## bare MgO(100) surface, surface Mg atom (bonded to 5 O, and to O of the adsorbate; 0.1 Å above the adsorbate-free surface's top heavy atom; one of 2 alike) beside reacted acetic acid (split into C2H3O2 (on Mg) and H (on O)), adsorbate coverage of 0.71 per nm²
HSE06 ΔSCF on r2SCAN+rVV10 geometries results
remark: other products may be lower
XPS chemical shift of Mg 2p3/2 from the substrate component: 0.69 eV

## amorphous SiO₂ surface at a coverage of 4.1 OH per nm², Mg atom (bonded to 4 O of the surface) of the adsorbed product of the step O-H* + O-Mg(C5H5)* → (O)2Mg* + CpH (earlier: MgCp2 binds at O-H and loses Cp as CpH), adsorbate coverage of 0.69 per nm²
HSE06 ΔSCF on r2SCAN+rVV10 geometries results
remark: not checked against measurements; one small patch, and a learned potential made the glass; the surface is metastable, as it has a lower form; the product may have lower forms
core-level Mg 2p3/2 binding-energy shift (relative to Mg bonded to 10 C in gaseous MgCp2): 1.44 eV